Computed values

According to rev-vdW-DF2, the RhF dissociation step (RhF(a) → Rh(a) + F(a)) on Rh(111) with an existing iodine adlayer of 4.0 atoms/nm² (cell cross-section 1.01 nm^2) (remark: the saddle has no imaginary mode on a rigid slab) has a transition-state Rh–F bond length for the bond being broken of 2.65 Å, a Q_ads^TS (Bader, net) of -0.54 e and a ZPVE correction to the forward barrier height of -0.01 eV.
According to rev-vdW-DF2, the reaction RhF* → Rh* + F* on Al/Rh-terminated RhAl(110) has a transition-state Rh–F bond length for the bond being broken of 2.50 Å, an absolute value of the transition-state imaginary frequency, frozen slab of 140 cm^-1, a Q_ads^TS (Bader, net) of -1.50 e and a ZPVE correction to the forward barrier height of -0.02 eV.